DFT results

Crystal & Case & Theory & Shortest hydrogen bond (O-H···O, from the adsorbate's H to the acceptor) [Å] & Largest change in C-O bond length on adsorption [Å] & Largest change in O-H bond length on adsorption [Å] & Largest change in C-F bond length on adsorption [Å] \\
\hline
CF$_{3}$COOH on hydroxylated α-quartz SiO$_{2}$(0001) with 9.7 geminal (Q2) silanols per nm² & coverage 0.70 per nm², intact & r2SCAN+rVV10 & 1.73 & -0.027 & 0.025 & 0.014 \\